According to GGA-PBEsol, ordered Ge₀.₂₅Si₀.₇₅O₂ in Pmmm (+2.4% biaxial strain in the (001) plane) has a hole effective mass (harmonic mean over directions) of 1.253 m₀, a ΔE vs. the undeformed cell of 21.43 meV per atom and a direction-averaged in-plane stress σip (positive for tension) of 17.04 GPa.

According to optB88-vdW, BaMg₂P₂ in P3̄m1 (+1.5% biaxial strain in the (0001) plane) has a hole effective mass (harmonic mean over directions) of 0.339 m₀, a ΔE vs. the undeformed cell of 2.714 meV per atom and a direction-averaged in-plane stress σip (positive for tension) of 1.665 GPa.

According to GGA-PBEsol, KLiSb2F12 in R-3m (remark: doubtful) has a hole effective mass (harmonic mean over directions) of 6.748 m₀.

According to GGA-PBE, hexagonal La2O3 in P-3m1 (-3% biaxial strain in the (11-20) plane) (remark: doubtful) has a hole effective mass (harmonic mean over directions) of 1.720 m₀.

At the LDA level, tetragonal K2SnCl6 in P4/mnc (-3% uniaxial strain along [001]) (remark: doubtful) shows a hole effective mass (harmonic mean over directions) of 1.415 m₀.

According to GGA-PBEsol, Ga3AlO6 in R32 (on the lattice of In3AlO6) (remark: doubtful) has a hole effective mass (harmonic mean over directions) of 1.665 m₀.

At the GGA-PBE level, CsF₆TiTl in P3m1 (-3% uniaxial strain along [11-20]) (remark: doubtful) shows a hole effective mass (harmonic mean over directions) of 2.594 m₀.

According to PW91, OsSbSe in P2₁/c (+1.6% biaxial strain in the (001) plane) (remark: doubtful) has a hole effective mass (harmonic mean over directions) of 1.130 m₀.

At the GGA-PBE level, CsH₆HfKO₆ in R3 (remark: doubtful: it relaxed to a cell whose proportions differ from the given one's by over 8%) shows a hole effective mass (harmonic mean over directions) of 3.254 m₀.

At the LDA level, Mg3Cd2O5 in Immm (+1% biaxial strain in the (001) plane) shows a hole effective mass (harmonic mean over directions) of 1.505 m₀, a ΔE vs. the undeformed cell of 1.758 meV per atom and a direction-averaged in-plane stress σip (positive for tension) of 2.809 GPa.

According to revPBE, BaBeTe2 in R-3m has a hole effective mass (harmonic mean over directions) of 0.229 m₀.

At the WC level, 1:2 ordered perovskite Ba₃MgNb₂O₉ (at 2.5 GPa) shows a hole effective mass (harmonic mean over directions) of 1.196 m₀.

According to r²SCAN, HfZr3O8 in Amm2 (remark: doubtful) has a hole effective mass (harmonic mean over directions) of 1.592 m₀.

At the GGA-PBEsol level, CdLi₂S₄Sn in I4̄2m shows a hole effective mass (harmonic mean over directions) of 0.557 m₀.

According to SCAN, ordered Ga₀.₂₅Al₀.₇₅N in P4̄3m has a hole effective mass (harmonic mean over directions) of 0.641 m₀.

At the GGA-PBEsol level, ZnCdIn4Se8 in C2 (remark: doubtful) shows a hole effective mass (harmonic mean over directions) of 0.247 m₀.

At the PBE+D3(BJ) level, NaH₄N₃C₃O₄ in P1̄ (+1% uniaxial strain along [001]) (remark: doubtful) shows a hole effective mass (harmonic mean over directions) of 7.205 m₀.

According to revPBE+D3(BJ), AlCu₂GaO₄ in P3̄m1 (-1% uniaxial strain along [0001]) (remark: doubtful) has a hole effective mass (harmonic mean over directions) of 1.730 m₀.

According to GGA-PBE, BaSrTi2O6 in Pm (+2.4% biaxial strain in the (100) plane, other dimensions held) has a hole effective mass (harmonic mean over directions) of 1.281 m₀.

At the PBE+D3(BJ) level, ordered In₀.₂₅Ga₀.₇₅S in P3m1 shows a hole effective mass (harmonic mean over directions) of 0.353 m₀.

According to GGA-PBE, HfO₆PbSrTi in I4̄ (+2% biaxial strain in the (100) plane) (remark: doubtful) has a hole effective mass (harmonic mean over directions) of 1.060 m₀.

At the GGA-PBEsol level, MgTa2O6 in P42/mnm (+2.4% uniaxial strain along [001]) shows a hole effective mass (harmonic mean over directions) of 1.861 m₀, a ΔE vs. the undeformed cell of 6.192 meV per atom and a σ_uniaxial (tensile > 0) of 7.342 GPa.

At the PBE+D3(BJ) level, Ga₂In₆S₃Se₅ in Pm (-2.4% biaxial strain in the (001) plane) shows a hole effective mass (harmonic mean over directions) of 0.280 m₀, a ΔE vs. the undeformed cell of 9.137 meV per atom and a direction-averaged in-plane stress σip (positive for tension) of -2.299 GPa.

According to GGA-PBEsol, La₂O₆ScY in Amm2 (remark: doubtful) has a hole effective mass (harmonic mean over directions) of 1.232 m₀.